First-principles data

AgLaSrSTe2 (space group Cmcm, No. 63)
functional: r²SCAN
hole mass (harmonic mean over directions): 0.574 m_e

CsSbTe2 (space group R3m, No. 160), [0001], [11-20] shear strain component = +1.2%
functional: r²SCAN
remark: doubtful
hole mass (harmonic mean over directions): 1.397 m_e

AlO (space group Imm2), -2% biaxial strain in the (010) plane
functional: TASK
hole mass (harmonic mean over directions): 1.075 m_e

C10H6S2 (space group P-1, No. 2), pressurized to 1 GPa
functional: LDA
remark: doubtful
hole mass (harmonic mean over directions): 2.923 m_e

ZnHgMg2Te4 (space group Cm, No. 8)
functional: PBEsol
hole mass (harmonic mean over directions): 0.284 m_e

BiLuO3 (space group R3c, No. 161)
functional: r²SCAN
remark: doubtful
hole mass (harmonic mean over directions): 6.381 m_e

C2H8IN (space group C2/m)
functional: r2SCAN+D3(BJ)
hole mass (harmonic mean over directions): 1.697 m_e

VNbSn2O8F2 (space group Cm, No. 8)
functional: PBEsol
remark: doubtful
hole mass (harmonic mean over directions): 3.428 m_e

Li2RbCsBr4 (space group Imm2, No. 44), [100], [010] shear strain component = +3.6%
functional: r2SCAN+D3(BJ)
remark: doubtful
hole mass (harmonic mean over directions): 1.321 m_e

MgAl2SnO6 (space group P-3m1)
functional: MS2
hole mass (harmonic mean over directions): 1.245 m_e

Sb6MoO12 (space group R-3, No. 148)
functional: r²SCAN
remark: doubtful
hole mass (harmonic mean over directions): 1.220 m_e

C6H4F8N2O6 (space group P-1, No. 2), (100) in-plane biaxial strain of +1.6%
functional: r2SCAN+rVV10
remark: doubtful
hole mass (harmonic mean over directions): 5.774 m_e

C6H10Br2HgN2S4 (space group P-1, No. 2), pressurized to 3 GPa
functional: r2SCAN+D3(BJ)
hole mass (harmonic mean over directions): 2.303 m_e

KAlO2 (space group Pbca), -1.6% biaxial strain in the (001) plane
functional: PBEsol
remark: doubtful
hole mass (harmonic mean over directions): 3.316 m_e

W2Ca6N6O (space group R-3, No. 148)
functional: mTASK
hole mass (harmonic mean over directions): 1.157 m_e
median energy of the optical transitions: 7.031 eV

ordered MgSe0.5S0.5 (space group P-4m2, No. 115), uniaxial strain ε = -1% along [100]
functional: r²SCAN
remark: doubtful
hole mass (harmonic mean over directions): 0.682 m_e